Computed values

rev-vdW-DF2 gives an ordered monolayer of the carboxylic acid C12H25NO2 (R-COOH → RCOO* + ½ H2, R = 11-aminoundecyl) on clean Rh(111) (1-molecule cell, 4.02 molecules/nm²) (remark: this kind of calculation missed its lab check) a monolayer thickness (top atom of the uncoated surface to top atom of the molecules, excluding H) of 13.6 Å.
rev-vdW-DF2 predicts that an ordered monolayer of C6H6O (R-OH → RO* + ½ H2, R = phenyl) on clean Cu(100) (2-molecule cell, 5.26 molecules/nm²) (remark: this kind of calculation missed its lab check) has a monolayer thickness (top atom of the uncoated surface to top atom of the molecules, excluding H) of 5.4 Å.
rev-vdW-DF2 predicts that an ordered monolayer of the alkyne C8H6 (R-C≡CH → RCC* + ½ H2, R = phenyl) on bare Co(0001) (3.17 molecules per nm², 1 per cell) (remark: this kind of calculation missed its lab check) has a monolayer thickness (top atom of the uncoated surface to top atom of the molecules, excluding H) of 4.7 Å.
rev-vdW-DF2 gives an ordered monolayer of the phosphonic acid C11H25O4P (R-PO(OH)2 → RPO3H* + ½ H2, R = 11-hydroxyundecyl) on bare Pt(111) (4.28 molecules per nm², 2 per cell) (remark: this kind of calculation missed its lab check) a monolayer thickness (top atom of the uncoated surface to top atom of the molecules, excluding H) of 16.0 Å.
rev-vdW-DF2 predicts that an ordered monolayer of the thiol C12H10S (R-SH → RS* + H*, R = biphenyl-4-yl, H* on a surface anion) on uncoated rutile-phase TiO2(110) (2-molecule cell, 3.49 molecules/nm²) (remark: this kind of calculation missed its lab check; sensitive to the slab's thickness) has a monolayer thickness (top atom of the uncoated surface to top atom of the molecules, excluding H) of 7.6 Å.